Calculated properties

Task: estimate the RPBE//PBE0-D3(BJ) result for the gas-phase reaction CH3NHCHCH2 → CH2CHNH + CH3.
Answer: ΔH_298K of reaction 258.2 kJ/mol